Within VASP (PBEsol, Makov-Payne), four-coordinate vacancy with Sn and La neighbors in HfO₂ (Δμ(O) = −1 eV) is found to have a thermal trap depth (1st electron) of 1.77 eV, an E_relax for the first trapped electron of 1.39 eV and an effective correlation energy U of -0.481 eV.